A 2D slab of In3Ga3SSe5 in Cm, monoclinic (1L) was studied in r2SCAN+rVV10, where its cleavage energy equals 0.2 J/m².
AgSb3Te4 in I4/mmm was studied in OFR2 (remark: doubtful: it includes the strain energy of another functional's geometry), where its energy of formation equals 0.0 eV per atom.
Within PET-OMAD-S (machine-learned potential), neutral V_Nb (15-fold site) in Nb3AlC in Cmcm, orthorhombic (30-atom supercell, referenced to the pure elements) is found to have a defect formation energy of 3.7 eV.
Dy_Lu in pyrochlore Lu2Sn2O7 (substitution level 1/8) was studied in PBEsol+SOC, where its net spin moment of the cell equals 4.912 μB, its largest spin moment on one atom equals 4.746 μB and its largest orbital moment on one atom, in size equals 2.570 μB.
ZrCoPt2(100) surface in I4/mmm, tetragonal (3.9-Å-thick slab) was studied in AM05, where its computed band gap equals 0.0 eV.
Neutral Te_Sb in Ag2SnSbTe4 in P2/m, monoclinic (32 atoms/cell) was studied in HSE12, where its density of states within about 0.4 eV of the Fermi level equals 0.230 states/eV per atom.
Within SG4, Ga_Al in InAlB4N6 in P3m1, trigonal (substitution level 1/4) (remark: doubtful: it includes the strain energy of another functional's geometry) is found to have a substitution energy of 1.8 eV.
Within hybrid DFT (HSE06), CdZn2S2Se(10-10) surface in P6_3mc, hexagonal (3.4-Å-thick slab) is found to have a computed band gap of 3.2 eV.